formula	system	functional	remark	axial hyperfine parameter b for platinum-195 (defined by A∥ = a + 2b) [MHz]
silicon	N-Pt pair (N_Si–Pt_Si), charge 0, spin 1/2, about C1 symmetry, nucleus: Pt with 3 Si at 2.33 to 2.37 Å and 1 N at 2.48 Å, part of the defect and with the most spin	hybrid DFT (HSE06)	transition-metal guests' couplings missed their lab check; this charge is never the stable one; the orbital term is left out, and may be large	280
beta-silicon nitride	Pt interstitial (Ptᵢ), charge -1, spin 1/2, about C3h symmetry, nucleus: Pt with 9 N at 2.55 to 2.93 Å and 3 Si at 2.58 Å, part of the defect and with the most spin	DD-PBE0 on HSE06 geometries	transition-metal guests' couplings missed their lab check; this charge is never the stable one; the orbital term is left out, and may be large	18.5